Calculated properties

With PBEsol, we obtain for Ga4 Ta3 in Immm, orthorhombic an E_f of -0.1 eV per atom.
With r2SCAN, we obtain for scheelite-type LuVO4 a reciprocal of the direction-averaged inverse hole effective mass of 2.107 m_0.